Relaxed structures from a DFT study of the etch step (*N)2(*NH)SiH + HF(g) + H2O(g) → (*N)(*NH)SiHF + *NH + H2O(g) (HF breaking the Si-N back bond (to *N), with H2O as the proton's relay) on β-Si3N4(0001) with 6.0 Si-H and 6.0 NH per nm²

They can include metastable forms, forms that only their symmetry keeps from distorting, and reference structures, such as a clean host or a free molecule. Many lattices were held, and may come from another functional. Learned potentials proposed many of the starting structures, and made any amorphous part.

A slab (1 F, 39 H, 60 N, 1 O and 45 Si atoms), relaxed in r2SCAN+rVV10 with the first 60 atoms held:
146
Lattice="13.1581 0 0 -6.5791 11.3953 0 0 0 25" pbc="T T F"
H 10.907 0.976 6
H 6.859 1.361 6
H 1.971 1.461 6
H 4.328 4.775 6
H 0.28 5.159 6
H 8.55 5.26 6
H -2.251 8.573 6
H 6.859 8.958 6
H 1.971 9.058 6
H 4.546 1.866 6.36
H -0.657 2.727 6.36
H 9.269 3.005 6.359
H -2.033 5.664 6.36
H 5.922 6.525 6.36
H 2.689 6.803 6.359
H 4.546 9.463 6.36
H -0.657 10.323 6.36
H -3.89 10.602 6.359
N 8.772 0 7.197
Si 10.487 0.212 7.197
Si 7.731 1.379 7.197
Si 1.52 2.207 7.197
N -0.203 2.392 7.197
N 4.609 2.426 7.197
N 8.752 2.779 7.197
N 2.193 3.798 7.197
Si 3.908 4.011 7.197
Si 1.152 5.177 7.197
Si 8.099 6.006 7.197
N -1.97 6.225 7.197
N 6.376 6.191 7.197
N 2.173 6.577 7.197
N -4.386 7.597 7.197
Si -2.672 7.809 7.197
Si 7.731 8.975 7.197
Si 1.52 9.804 7.197
N -0.203 9.989 7.197
N 4.609 10.023 7.197
N -4.406 10.375 7.197
N 4.386 0 8.649
N 10.985 1.02 8.649
N 1.97 1.372 8.649
N 6.783 1.406 8.649
Si 5.059 1.591 8.649
Si -1.152 2.42 8.649
Si 9.251 3.586 8.649
N -2.193 3.799 8.649
N 4.406 4.818 8.649
N 0.203 5.205 8.649
N 8.549 5.171 8.649
Si -1.52 5.389 8.649
Si 5.427 6.218 8.649
Si 2.672 7.384 8.649
N 4.386 7.597 8.649
N -2.173 8.617 8.649
N 1.97 8.969 8.649
N 6.782 9.003 8.649
Si 5.059 9.188 8.649
Si -1.152 10.017 8.649
Si -3.908 11.183 8.649
Si 10.484 0.197 10.088
Si 7.743 1.38 10.089
Si 1.507 2.193 10.135
N -0.218 2.395 10.09
N 4.623 2.415 10.099
N 8.761 2.786 10.098
Si 3.91 3.992 10.086
Si 1.166 5.176 10.087
Si 8.094 6.012 10.092
N -1.957 6.21 10.105
N 6.365 6.191 10.098
N 2.182 6.586 10.102
N -4.383 7.599 10.109
Si -2.666 7.799 10.096
Si 7.744 8.99 10.093
Si 1.502 9.807 10.093
N -0.224 9.99 10.105
N 4.615 10.007 10.102
N -4.403 10.402 10.112
N 2.191 11.388 10.101
N 2.197 3.795 10.151
N 10.95 1.018 11.521
N 6.798 1.377 11.524
Si -1.155 2.387 11.548
N 4.39 4.831 11.518
N 0.215 5.161 11.527
N 8.562 5.179 11.527
N -2.191 8.613 11.535
N 1.976 8.983 11.531
N 6.789 8.962 11.526
N 1.955 1.42 11.596
Si 5.086 1.58 11.555
Si 9.244 3.59 11.563
Si -1.513 5.373 11.564
Si 5.428 6.222 11.558
Si 2.665 7.405 11.56
Si 5.08 9.191 11.566
Si -1.172 10.007 11.57
Si -3.94 11.236 11.587
N 4.376 0.006 11.686
N 10.966 3.786 11.673
N 4.384 7.599 11.682
N -0.156 2.334 12.922
N 4.676 2.502 12.944
N 8.696 2.736 12.947
N 6.434 6.153 12.948
N -1.963 6.281 12.95
N 2.119 6.532 12.94
N 4.612 10.092 12.947
N -4.466 10.313 12.944
Si 10.475 0.254 13
Si 7.699 1.341 13.003
Si 4.004 4.054 12.983
Si 1.085 5.18 12.995
Si 8.142 5.98 13.003
Si -2.68 7.843 13.006
Si 7.703 8.925 12.998
Si 1.556 9.793 13.005
N -0.149 9.962 12.951
N 2.193 11.389 13.147
N 8.775 7.577 13.15
Si 1.511 2.066 13.272
N 2.238 3.799 13.328
H 4.419 1.903 13.722
H -0.661 2.579 13.765
H 9.21 2.962 13.79
H -2.046 5.717 13.788
H 5.996 6.535 13.778
H 2.586 6.786 13.802
H 4.605 9.554 13.805
H -0.604 10.282 13.798
H -4.036 10.607 13.812
H 2.537 1.191 13.899
H 10.94 1.039 14.163
H 6.787 1.35 14.166
H 4.407 4.843 14.161
H 0.213 5.141 14.177
H 8.584 5.176 14.163
H -2.212 8.622 14.172
H 6.782 8.927 14.157
H 2.001 8.986 14.162
H 2.281 3.928 14.364
F 1.032 2.278 14.993
H 1.671 3.457 16.085
O 2.184 4.283 16.194
H 2.907 4.067 16.791

A slab (1 F, 39 H, 60 N, 1 O and 45 Si atoms), relaxed in r2SCAN+rVV10 with the first 60 atoms held:
146
Lattice="13.1581 0 0 -6.5791 11.3953 0 0 0 25" pbc="T T F"
H 10.907 0.976 6
H 6.859 1.361 6
H 1.971 1.461 6
H 4.328 4.775 6
H 0.28 5.159 6
H 8.55 5.26 6
H -2.251 8.573 6
H 6.859 8.958 6
H 1.971 9.058 6
H 4.546 1.866 6.36
H -0.657 2.727 6.36
H 9.269 3.005 6.359
H -2.033 5.664 6.36
H 5.922 6.525 6.36
H 2.689 6.803 6.359
H 4.546 9.463 6.36
H -0.657 10.323 6.36
H -3.89 10.602 6.359
N 8.772 0 7.197
Si 10.487 0.212 7.197
Si 7.731 1.379 7.197
Si 1.52 2.207 7.197
N -0.203 2.392 7.197
N 4.609 2.426 7.197
N 8.752 2.779 7.197
N 2.193 3.798 7.197
Si 3.908 4.011 7.197
Si 1.152 5.177 7.197
Si 8.099 6.006 7.197
N -1.97 6.225 7.197
N 6.376 6.191 7.197
N 2.173 6.577 7.197
N -4.386 7.597 7.197
Si -2.672 7.809 7.197
Si 7.731 8.975 7.197
Si 1.52 9.804 7.197
N -0.203 9.989 7.197
N 4.609 10.023 7.197
N -4.406 10.375 7.197
N 4.386 0 8.649
N 10.985 1.02 8.649
N 1.97 1.372 8.649
N 6.783 1.406 8.649
Si 5.059 1.591 8.649
Si -1.152 2.42 8.649
Si 9.251 3.586 8.649
N -2.193 3.799 8.649
N 4.406 4.818 8.649
N 0.203 5.205 8.649
N 8.549 5.171 8.649
Si -1.52 5.389 8.649
Si 5.427 6.218 8.649
Si 2.672 7.384 8.649
N 4.386 7.597 8.649
N -2.173 8.617 8.649
N 1.97 8.969 8.649
N 6.782 9.003 8.649
Si 5.059 9.188 8.649
Si -1.152 10.017 8.649
Si -3.908 11.183 8.649
N 8.778 0.017 10.107
Si 10.496 0.209 10.095
Si 7.74 1.396 10.093
Si 1.482 2.178 10.139
N -0.231 2.416 10.098
N 4.602 2.407 10.1
N 8.758 2.8 10.103
Si 3.904 3.997 10.111
Si 1.162 5.174 10.11
Si 8.086 6.007 10.093
N -1.957 6.217 10.101
N 6.361 6.199 10.099
N 2.189 6.581 10.097
N 8.773 7.588 10.12
Si -2.668 7.798 10.091
Si 7.741 8.969 10.088
Si 1.517 9.827 10.081
N -0.208 9.996 10.092
N 4.622 10.018 10.101
N -4.35 10.329 10.067
N 2.19 3.766 10.179
N 10.983 1.034 11.534
N 6.79 1.415 11.532
Si -1.188 2.461 11.547
N 8.543 5.193 11.535
Si 2.66 7.432 11.546
N -2.173 8.611 11.529
N 1.989 9.016 11.51
N 6.806 9.03 11.544
Si -3.862 11.113 11.523
N 1.805 1.19 11.553
Si 5.075 1.592 11.56
Si 9.23 3.617 11.565
N 4.401 4.819 11.553
N 0.229 5.216 11.554
Si -1.486 5.406 11.567
Si 5.42 6.218 11.561
Si 5.077 9.197 11.568
Si -1.136 9.992 11.556
N -2.17 11.389 11.65
N -2.213 3.833 11.66
N 4.389 7.606 11.66
N -0.14 2.542 12.897
N 4.537 2.452 12.933
N 6.444 6.223 12.936
N 2.081 6.656 12.944
N -0.133 9.963 12.944
N 4.534 10.072 12.934
N -4.322 10.263 12.937
Si 10.463 0.263 12.999
Si 7.694 1.371 13.008
N 8.703 2.756 12.952
Si 8.139 6 13.009
N -1.966 6.288 12.956
Si -2.664 7.843 13.003
Si 7.729 8.937 13.01
Si 1.576 9.807 12.995
N 8.761 0.024 13.143
Si 1.061 1.357 13.098
Si 3.993 4.07 13.061
Si 1.123 5.24 13.054
N -4.365 7.588 13.166
N 2.317 4.075 13.437
H 4.303 1.843 13.708
H 2.698 6.779 13.739
H -3.627 10.303 13.674
F 0.181 0.173 13.781
H -0.602 2.816 13.759
H 9.231 2.975 13.789
H -2.022 5.725 13.796
H 5.978 6.511 13.787
H 4.54 9.537 13.793
H -0.584 10.303 13.784
H 2.044 3.376 14.116
H 10.922 1.049 14.162
H 6.773 1.389 14.164
H 2.049 1.549 14.173
H 4.694 4.762 14.167
H 0.163 5.236 14.177
H 8.559 5.188 14.171
H -2.193 8.639 14.161
H 2.021 9.027 14.167
H 6.815 8.973 14.168
H -0.459 1.273 15.567
O -0.353 2.191 15.849
H -0.311 2.163 16.809

A slab (1 F, 39 H, 60 N, 1 O and 45 Si atoms), relaxed in r2SCAN+rVV10 with the first 60 atoms held:
146
Lattice="13.1581 0 0 -6.5791 11.3953 0 0 0 25" pbc="T T F"
H 10.907 0.976 6
H 6.859 1.361 6
H 1.971 1.461 6
H 4.328 4.775 6
H 0.28 5.159 6
H 8.55 5.26 6
H -2.251 8.573 6
H 6.859 8.958 6
H 1.971 9.058 6
H 4.546 1.866 6.36
H -0.657 2.727 6.36
H 9.269 3.005 6.359
H -2.033 5.664 6.36
H 5.922 6.525 6.36
H 2.689 6.803 6.359
H 4.546 9.463 6.36
H -0.657 10.323 6.36
H -3.89 10.602 6.359
N 8.772 0 7.197
Si 10.487 0.212 7.197
Si 7.731 1.379 7.197
Si 1.52 2.207 7.197
N -0.203 2.392 7.197
N 4.609 2.426 7.197
N 8.752 2.779 7.197
N 2.193 3.798 7.197
Si 3.908 4.011 7.197
Si 1.152 5.177 7.197
Si 8.099 6.006 7.197
N -1.97 6.225 7.197
N 6.376 6.191 7.197
N 2.173 6.577 7.197
N -4.386 7.597 7.197
Si -2.672 7.809 7.197
Si 7.731 8.975 7.197
Si 1.52 9.804 7.197
N -0.203 9.989 7.197
N 4.609 10.023 7.197
N -4.406 10.375 7.197
N 4.386 0 8.649
N 10.985 1.02 8.649
N 1.97 1.372 8.649
N 6.783 1.406 8.649
Si 5.059 1.591 8.649
Si -1.152 2.42 8.649
Si 9.251 3.586 8.649
N -2.193 3.799 8.649
N 4.406 4.818 8.649
N 0.203 5.205 8.649
N 8.549 5.171 8.649
Si -1.52 5.389 8.649
Si 5.427 6.218 8.649
Si 2.672 7.384 8.649
N 4.386 7.597 8.649
N -2.173 8.617 8.649
N 1.97 8.969 8.649
N 6.782 9.003 8.649
Si 5.059 9.188 8.649
Si -1.152 10.017 8.649
Si -3.908 11.183 8.649
N 8.774 0.001 10.111
Si 10.49 0.199 10.091
Si 7.739 1.386 10.094
Si 1.509 2.212 10.09
N -0.218 2.391 10.104
N 4.615 2.415 10.101
N 8.766 2.788 10.103
N 2.193 3.799 10.108
Si 3.91 4.001 10.093
Si 1.161 5.184 10.093
Si 8.089 6.009 10.094
N -1.964 6.209 10.103
N 6.36 6.193 10.104
N 2.182 6.591 10.105
N 8.771 7.596 10.109
Si -2.671 7.798 10.094
Si 7.739 8.983 10.092
Si 1.508 9.811 10.093
N -0.219 9.991 10.104
N 4.617 10.009 10.104
N -4.4 10.389 10.102
N 10.977 1.011 11.531
N 1.977 1.389 11.527
N 6.787 1.388 11.53
N 4.383 4.827 11.53
N 0.213 5.183 11.532
N 8.566 5.183 11.529
N -2.198 8.618 11.531
N 1.98 8.992 11.533
N 6.79 8.982 11.529
Si 5.071 1.591 11.566
Si -1.154 2.397 11.573
Si 9.247 3.597 11.569
Si -1.503 5.389 11.568
Si 5.419 6.209 11.569
Si 2.662 7.406 11.567
Si 5.08 9.193 11.572
Si -1.17 10.003 11.566
Si -3.92 11.194 11.573
N 4.381 0.002 11.673
N -2.184 3.792 11.693
N 4.384 7.605 11.692
N 4.593 2.492 12.948
N 8.702 2.732 12.947
N 6.439 6.159 12.948
N -4.468 10.338 12.95
Si 10.448 0.262 12.999
Si 7.69 1.349 13.006
Si 1.589 2.213 12.994
N -0.14 2.34 12.983
Si 3.901 4.059 13.005
Si 1.124 5.165 13.003
Si 8.145 5.989 13.004
N -1.968 6.29 12.95
N 2.113 6.558 12.955
Si -2.678 7.852 13.011
Si 7.715 8.935 12.995
Si 1.537 9.79 13.005
N -0.162 9.955 12.954
N 4.614 10.097 12.976
N 2.193 3.818 13.145
N -4.38 7.588 13.143
N 2.176 11.387 13.146
H -0.537 2.901 13.732
H 4.337 9.477 13.732
H 4.532 1.934 13.792
H 9.192 2.977 13.8
H -2.002 5.744 13.803
H 5.985 6.464 13.8
H 2.617 6.791 13.802
H -0.629 10.24 13.807
H -4.029 10.589 13.835
H 10.892 1.079 14.144
H 2.059 1.421 14.144
H 6.784 8.92 14.148
H 6.778 1.368 14.168
H 4.369 4.844 14.167
H 0.204 5.159 14.162
H 8.588 5.187 14.164
H -2.212 8.633 14.172
H 1.999 8.995 14.165
H -0.091 0.761 14.599
H 6.173 10.681 14.7
O 13.094 0.023 15.232
H -5.195 11.063 15.629
F -4.279 10.791 15.806

A slab (1 F, 39 H, 60 N, 1 O and 45 Si atoms), relaxed in r2SCAN+rVV10 with the first 60 atoms held:
146
Lattice="13.1581 0 0 -6.5791 11.3953 0 0 0 25" pbc="T T F"
H 10.907 0.976 6
H 6.859 1.361 6
H 1.971 1.461 6
H 4.328 4.775 6
H 0.28 5.159 6
H 8.55 5.26 6
H -2.251 8.573 6
H 6.859 8.958 6
H 1.971 9.058 6
H 4.546 1.866 6.36
H -0.657 2.727 6.36
H 9.269 3.005 6.359
H -2.033 5.664 6.36
H 5.922 6.525 6.36
H 2.689 6.803 6.359
H 4.546 9.463 6.36
H -0.657 10.323 6.36
H -3.89 10.602 6.359
N 8.772 0 7.197
Si 10.487 0.212 7.197
Si 7.731 1.379 7.197
Si 1.52 2.207 7.197
N -0.203 2.392 7.197
N 4.609 2.426 7.197
N 8.752 2.779 7.197
N 2.193 3.798 7.197
Si 3.908 4.011 7.197
Si 1.152 5.177 7.197
Si 8.099 6.006 7.197
N -1.97 6.225 7.197
N 6.376 6.191 7.197
N 2.173 6.577 7.197
N -4.386 7.597 7.197
Si -2.672 7.809 7.197
Si 7.731 8.975 7.197
Si 1.52 9.804 7.197
N -0.203 9.989 7.197
N 4.609 10.023 7.197
N -4.406 10.375 7.197
N 4.386 0 8.649
N 10.985 1.02 8.649
N 1.97 1.372 8.649
N 6.783 1.406 8.649
Si 5.059 1.591 8.649
Si -1.152 2.42 8.649
Si 9.251 3.586 8.649
N -2.193 3.799 8.649
N 4.406 4.818 8.649
N 0.203 5.205 8.649
N 8.549 5.171 8.649
Si -1.52 5.389 8.649
Si 5.427 6.218 8.649
Si 2.672 7.384 8.649
N 4.386 7.597 8.649
N -2.173 8.617 8.649
N 1.97 8.969 8.649
N 6.782 9.003 8.649
Si 5.059 9.188 8.649
Si -1.152 10.017 8.649
Si -3.908 11.183 8.649
N 8.77 0.001 10.109
Si 10.487 0.201 10.093
Si 7.739 1.388 10.095
Si 1.507 2.211 10.091
N -0.217 2.39 10.099
N 4.616 2.413 10.104
N 8.759 2.792 10.102
N 2.193 3.798 10.122
Si 3.91 3.999 10.095
Si 1.161 5.186 10.091
Si 8.089 6.008 10.095
N -1.961 6.212 10.103
N 6.36 6.185 10.104
N 2.185 6.589 10.101
N -4.385 7.596 10.111
Si -2.668 7.797 10.095
Si 7.742 8.982 10.093
Si 1.508 9.81 10.092
N -0.219 9.989 10.104
N 4.618 10.011 10.102
N -4.397 10.39 10.104
N 10.964 1.018 11.53
N 1.982 1.392 11.533
N 6.795 1.394 11.537
N 4.375 4.819 11.54
N 0.214 5.188 11.529
N 8.559 5.187 11.533
N -2.192 8.612 11.538
N 1.986 8.989 11.529
N 6.797 8.987 11.532
Si 5.079 1.59 11.569
Si -1.165 2.403 11.56
Si 9.244 3.601 11.568
Si -1.506 5.385 11.568
Si 5.419 6.202 11.569
Si 2.674 7.407 11.558
Si 5.082 9.19 11.566
Si -1.16 9.997 11.57
Si -3.913 11.197 11.569
N -2.193 3.796 11.662
N 4.393 7.6 11.673
N -2.191 11.394 11.684
N -0.158 2.371 12.946
N 2.142 6.542 12.938
N 4.607 10.087 12.949
Si 10.481 0.255 13.009
Si 7.711 1.355 13.01
Si 1.538 2.193 12.996
N 4.59 2.489 12.951
N 8.715 2.742 12.956
Si 3.893 4.053 13.015
Si 1.118 5.176 12.998
Si 8.142 5.99 13.012
N 6.435 6.161 12.951
N -1.976 6.272 12.959
Si -2.676 7.833 13.011
Si 7.707 8.942 13.005
Si 1.566 9.796 13.004
N -0.141 9.957 12.951
N -4.459 10.341 12.955
N 8.775 0.001 13.155
N 2.176 3.802 13.22
N -4.382 7.594 13.155
H 4.567 1.936 13.799
H -0.634 2.739 13.766
H 9.254 2.958 13.788
H -2.013 5.704 13.801
H 5.979 6.483 13.797
H 2.61 6.809 13.795
H 4.571 9.535 13.797
H -0.596 10.271 13.799
H -3.915 10.542 13.785
H 10.955 1.036 14.168
H 1.988 1.392 14.163
H 6.788 1.367 14.168
H 4.37 4.831 14.179
H 0.215 5.241 14.157
H 8.582 5.191 14.173
H -2.207 8.626 14.169
H 2.011 8.992 14.163
H 6.789 8.956 14.166
H 1.48 3.666 15.232
F -1.513 3.746 15.337
H -0.604 3.69 15.659
O 0.922 3.483 16.015
H 1.128 2.576 16.265

A slab (1 F, 39 H, 60 N, 1 O and 45 Si atoms), relaxed in r2SCAN+rVV10 with the first 60 atoms held:
146
Lattice="13.1581 0 0 -6.5791 11.3953 0 0 0 25" pbc="T T F"
H 10.907 0.976 6
H 6.859 1.361 6
H 1.971 1.461 6
H 4.328 4.775 6
H 0.28 5.159 6
H 8.55 5.26 6
H -2.251 8.573 6
H 6.859 8.958 6
H 1.971 9.058 6
H 4.546 1.866 6.36
H -0.657 2.727 6.36
H 9.269 3.005 6.359
H -2.033 5.664 6.36
H 5.922 6.525 6.36
H 2.689 6.803 6.359
H 4.546 9.463 6.36
H -0.657 10.323 6.36
H -3.89 10.602 6.359
N 8.772 0 7.197
Si 10.487 0.212 7.197
Si 7.731 1.379 7.197
Si 1.52 2.207 7.197
N -0.203 2.392 7.197
N 4.609 2.426 7.197
N 8.752 2.779 7.197
N 2.193 3.798 7.197
Si 3.908 4.011 7.197
Si 1.152 5.177 7.197
Si 8.099 6.006 7.197
N -1.97 6.225 7.197
N 6.376 6.191 7.197
N 2.173 6.577 7.197
N -4.386 7.597 7.197
Si -2.672 7.809 7.197
Si 7.731 8.975 7.197
Si 1.52 9.804 7.197
N -0.203 9.989 7.197
N 4.609 10.023 7.197
N -4.406 10.375 7.197
N 4.386 0 8.649
N 10.985 1.02 8.649
N 1.97 1.372 8.649
N 6.783 1.406 8.649
Si 5.059 1.591 8.649
Si -1.152 2.42 8.649
Si 9.251 3.586 8.649
N -2.193 3.799 8.649
N 4.406 4.818 8.649
N 0.203 5.205 8.649
N 8.549 5.171 8.649
Si -1.52 5.389 8.649
Si 5.427 6.218 8.649
Si 2.672 7.384 8.649
N 4.386 7.597 8.649
N -2.173 8.617 8.649
N 1.97 8.969 8.649
N 6.782 9.003 8.649
Si 5.059 9.188 8.649
Si -1.152 10.017 8.649
Si -3.908 11.183 8.649
N 8.771 0.001 10.11
Si 10.488 0.202 10.094
Si 7.74 1.387 10.094
Si 1.506 2.21 10.093
N -0.218 2.391 10.102
N 4.616 2.413 10.104
N 8.758 2.792 10.102
N 2.193 3.797 10.123
Si 3.91 3.999 10.094
Si 1.161 5.185 10.09
Si 8.089 6.008 10.095
N -1.963 6.211 10.103
N 6.36 6.186 10.104
N 2.185 6.588 10.101
N -4.386 7.597 10.11
Si -2.669 7.797 10.094
Si 7.741 8.983 10.093
Si 1.509 9.81 10.093
N -0.219 9.99 10.103
N 4.617 10.01 10.102
N -4.397 10.39 10.103
N 10.963 1.019 11.532
N 1.984 1.391 11.533
N 6.794 1.392 11.536
N 4.377 4.82 11.538
N 0.213 5.184 11.526
N 8.559 5.187 11.533
N -2.193 8.614 11.535
N 1.985 8.987 11.53
N 6.795 8.988 11.532
Si 5.079 1.589 11.567
Si -1.164 2.404 11.568
Si 9.243 3.6 11.568
Si -1.507 5.384 11.566
Si 5.419 6.203 11.568
Si 2.671 7.404 11.56
Si 5.08 9.19 11.566
Si -1.159 9.997 11.569
Si -3.913 11.197 11.568
N 10.964 3.796 11.668
N 4.392 7.598 11.675
N -2.191 11.394 11.684
N 4.594 2.49 12.95
N 2.135 6.538 12.939
N 4.605 10.087 12.949
Si 10.48 0.255 13.011
Si 7.708 1.351 13.008
Si 1.539 2.186 13.001
N -0.155 2.37 12.952
N 8.708 2.741 12.955
Si 3.897 4.053 13.011
Si 1.112 5.169 12.997
Si 8.141 5.99 13.01
N 6.434 6.161 12.952
N -1.973 6.278 12.954
Si -2.678 7.838 13.008
Si 7.705 8.942 13.004
Si 1.566 9.795 13.004
N -0.141 9.956 12.95
N -4.454 10.337 12.952
N 8.774 0 13.155
N 2.181 3.8 13.219
N -4.383 7.594 13.155
H 4.563 1.934 13.796
H -0.616 2.688 13.804
H 9.248 2.952 13.788
H -2.006 5.719 13.801
H 5.98 6.493 13.794
H 2.599 6.804 13.799
H 4.576 9.537 13.8
H -0.596 10.271 13.798
H -3.886 10.512 13.772
H 10.952 1.037 14.17
H 1.994 1.393 14.168
H 6.786 1.363 14.166
H 4.368 4.829 14.179
H 0.203 5.218 14.152
H 8.582 5.191 14.171
H -2.209 8.629 14.167
H 2.01 8.991 14.164
H 6.787 8.955 14.164
H 1.792 3.765 15.173
F -1.105 3.455 15.593
H -0.176 3.598 15.828
O 1.363 3.761 16.059
H 1.753 3.022 16.537
